DFT results

hybrid DFT (HSE06) gives LaAgZn₂ (space group F4̄3m) a heat of formation of -0.3 eV atom⁻¹.